Calculated properties

We ran r2SCAN on Pd on Si's site in α-Si3N4 in P31c (on the 6c site with 4 N neighbours at a mean 1.74 Å) and found that its distance from the Pd atom to its nearest neighbour, N (charge +2) is 1.86 Å, its displacement of the Pd atom from the lattice site (charge +2) is 0.30 Å, its distance from the Pd atom to its nearest neighbour, N (charge +1) is 1.87 Å, its displacement of the Pd atom from the lattice site (charge +1) is 0.32 Å, its distance from the Pd atom to its nearest neighbour, N (charge -3) is 2.05 Å and its displacement of the Pd atom from the lattice site (charge -3) is 0.55 Å.
When interstitial Pd (Pd<sub>i</sub>) in gallium nitride is calculated with DD-RSH-CAM, the distance from the Pd atom to its nearest neighbour, N (charge +3) is 2.04 Å, the distance from the Pd atom to its nearest neighbour, N (charge +2) is 2.08 Å, the distance from the Pd atom to its nearest neighbour, N (charge +1) is 1.90 Å and the distance from the Pd atom to its nearest neighbour, N (charge 0) is 1.99 Å.